Computed values

formula, space group, method, σ_abs/V for a small spherical nanoparticle in water at λ = 400–700 nm [μm²/μm³], σ_abs/V for a small spherical nanoparticle in water at λ = 700–1350 nm [μm²/μm³]
Y12Cu6Al, "Im-3, #204", DFT (r2SCAN), 23, 5.5
AgCuSn2Te4, Fmm2, r2SCAN+rVV10, 12, 5.0
Sr6Zn5Al, "Cmmm, #65", DFT (r2SCAN), 35, 7.5
YTaRu2, "P4/mmm, #123", DFT (r2SCAN), 10, 4.6